r2SCAN+rVV10 gives a cluster of 5 Pd atoms on adsorbate-free Si(100) in the p(2×2) buckled-dimer reconstruction (remark: this method missed its lab check; reactions weren't searched for, so a lower one may exist) an energy of a form that breaks surface bonds, relative to the lowest intact form of -0.59 eV.